First-principles data

Crystal, Space group, Method, Crystallographic density D_x [g/cc], Mean NN distance [Å], a-axis lattice constant [Å], Mean Al-site bond distance (CN = 6) [Å]
Cs2NaAlCl6, Fm-3m, DFT (PBEsol), 3.308, 2.634, 10.20, 2.337